Simulation summary

Q: What does HSE06 on r2SCAN+rVV10 geometries give for polar orthorhombic (Pca21) ZrO2 with Pb on 9.38% of the cation sites and compensating vacancies on 4.69% of the O sites (stress-free, one quasi-random Zr29Pb3O61 cell, uniform polarization reversal with the polar and spacer layers swapping roles) (remark: not checked against measurements)?
A: The barrier height for polarization switching is 41.8 meV per formula unit.